DFT results

- Sr3Fe2O5 (Immm): r2SCAN+U high-frequency edge of the phonon DOS 644 cm⁻¹, highest LO phonon frequency at Γ 632 cm⁻¹, arithmetic mean of the phonon frequencies 260 cm⁻¹, Debye temperature from the mean phonon frequency 499 K, widest phononic band gap 0 cm⁻¹, zero-point vibrational energy (ZPVE) 48.4 meV per atom
- GeTeSe (No. 71): r2SCAN+rVV10 high-frequency edge of the phonon DOS 287 cm⁻¹, arithmetic mean of the phonon frequencies 133 cm⁻¹, Debye temperature from the mean phonon frequency 255 K, widest phononic band gap 37 cm⁻¹, zero-point vibrational energy (ZPVE) 24.7 meV per atom, constant-volume specific heat (Cv, 298 K) 0.256 kJ/(kg K)